First-principles data

## a-InGaZnO<sub>4</sub> cooled at a rate of 3 × 10¹² K/s, Ga atom (neighbours O at 1.81, 1.83, 1.86 and 1.89 Å; nearest metal Zn at 2.68 Å; 3.72 Å from the defect) at an O vacancy (charge +1; the missing O was bonded to 2 Ga and 1 Zn; nearest metals Ga at 1.8 Å, Zn at 2.0 Å, Ga at 2.6 Å, Ga at 3.0 Å and Zn at 3.5 Å)
HSE06 on r2SCAN geometries results
remark: a learned potential made the glass; this form is never the stable one in HSE06
net s spin on the atom (in its PAW sphere): 0.003 electrons
net p spin on the atom (in its PAW sphere): 0.002 electrons
net d spin on the atom (in its PAW sphere): 0.001 electrons